At the HSE06 level, a regular As-As bond near the interface of Al2O3 on As-terminated In0.5Ga0.5As(001) (1.2 Å into the In0.5Ga0.5As from interface 1, the upper As-terminated (001) face of In0.5Ga0.5As against Al2O3, total charge 0, reaction: among the atoms of As-As + HCl, a step that breaks As-As and As-H and forms As-As and As-H) (remark: one path at one site in one model; not checked against measurements) shows a ΔE = E$_{final}$ − E$_{initial}$ of -0.76 eV.
According to r2SCAN, a near-interface Ga dangling bond backed by three N, SiO$_{2}$ on the polar faces of Al$_{0.25}$Ga$_{0.75}$N (0.6 Å into the Al0.25Ga0.75N from interface 1, the metal face, (0001), of Al0.25Ga0.75N against SiO2, total charge 0, reaction: among the atoms of Ga• + HCl, a step that breaks Ga-Cl, Ga-H, Ga-O and Cl-H and forms Al-Cl and O-H) (remark: one path at one site in one model; may include a change elsewhere in the stack; not checked against measurements) has a ΔE = E$_{final}$ − E$_{initial}$ of -0.93 eV.
According to RPBE, a regular As-As bond near the Al$_{2}$O$_{3}$/As-terminated GaAs(001) interface (1.0 Å into the GaAs from interface 1, the upper As-terminated (001) face of GaAs against Al2O3, total charge 0, reaction: among the atoms of As-As + HF, a step that breaks As-H and forms As-H) (remark: one path at one site in one model; not checked against measurements) has a ΔE = E$_{final}$ − E$_{initial}$ of 0.49 eV.
At the HSE06 level, a Ga dangling bond (backed by two Sb and one O) near the interface of Al2O3 on Ga-terminated GaSb(001) (0.2 Å into the GaSb from interface 1, the upper cation-terminated (001) face of GaSb against Al2O3, total charge 0, reaction: Ga• + HF → Ga-F + H) (remark: one path at one site in one model; the released atom ends up bonded, not free; an end point may not be fully relaxed; the path dips below its start; the reactants have a lower arrangement; the products have a lower arrangement; not checked against measurements) shows a ΔE = E$_{final}$ − E$_{initial}$ of -0.19 eV.
According to HSE06, an unbroken Si–O bond near the interface of HfO$_{2}$/SiO$_{2}$ on (110) silicon (1.0 Å into the amorphous SiO2 from interface 1, the upper (110) face of Si against SiO2, total charge 0, reaction: among the atoms of Si-O + H2, a step that breaks H-H and forms O-H and Si-H) (remark: one path at one site in one model; may include a change elsewhere in the stack; the reactants have a lower arrangement; not checked against measurements) has a ΔE = E$_{final}$ − E$_{initial}$ of 0.88 eV.
According to RPBE, a Si dangling bond (backed by two Si and one Ge, a centre of the Pb family) near the interface of SiO$_{2}$ on Si$_{0.75}$Ge$_{0.25}$(001) strained to the silicon lattice (0.9 Å into the Si0.75Ge0.25 from interface 1, total charge 0, reaction: Si-H + H2S → Si-SH + H2) (remark: one path at one site in one model; the reactants have a lower arrangement; the products have a lower arrangement; not checked against measurements) has a ΔE = E$_{final}$ − E$_{initial}$ of 0.04 eV.
According to HISS, O vacancy in the vicinity of the a-SiO$_{2}$/a-Al$_{2}$O$_{3}$ interface (0.9 Å into the amorphous SiO2 from interface 1, total charge 0, reaction: Si-Si + H2O → Si-OH + H-Si) (remark: one path at one site in one model; an end point may not be fully relaxed; the path dips below its end; the products have a lower arrangement; not checked against measurements) has a ΔE = E$_{final}$ − E$_{initial}$ of 0.67 eV.
At the HSE06 level, an ordinary Hf–O bond near the interface between the HfO$_{2}$ film and the Si(001) surface (1.7 Å into the amorphous HfO2 from interface 1, the upper (001) face of Si against HfO2, total charge 0, reaction: among the atoms of Hf-O + H2O, a step that breaks Si-O, Hf-O and O-H and forms Si-O, Si-O and O-H) (remark: one path at one site in one model; not checked against measurements) shows a ΔE = E$_{final}$ − E$_{initial}$ of 1.42 eV.